First-principles data

Q: What does PBEsol give for Nb substituting for Ti in MgTiFe4 (F-43m) (1 in 4) (remark: doubtful)?
A: The DOS within ~0.4 eV of E_F is 0.789 states/eV per atom, the spin polarisation of the electronic states near the Fermi level is 4.82 %, the total magnetic moment per cell is 21.31 Bohr magnetons and the highest spin moment of any atom is 1.605 Bohr magnetons.

Q: What does LDA give for Hf₆In₂S (Fm-3m, #225) (remark: doubtful: the gap is so narrow that the bands may be crossed or inverted)?
A: The calculated bandgap energy is 0.1 eV.

Task: estimate the optB88-vdW result for a Sn dopant on a Zn site (Sn_Zn) in PdCu₆Zn (P-6m2, #187) (1 of 6 replaced) (remark: doubtful: it includes the strain energy of another functional's geometry).
Answer: substitution energy E_sub 0.8 eV

Task: estimate the r2SCAN result for NbV₃As₄Te₄ (C2, #5).
Answer: net magnetic moment μ 0.3 Bohr magnetons per atom